First-principles data

Task: estimate the SevenNet-l3i5 (machine-learned potential) result for orthorhombic Cu2Al2HfSnO8 (space group Imm2) (remark: without LO-TO splitting).
Answer: ω_max(Γ) 692 1/cm

Q: What does r2SCAN give for LuScAl2O6 (space group I-42m) (on the lattice of LaScAl2O6)?
A: The lowest zone-center optical phonon frequency (negative if imaginary) is -251.0 1/cm.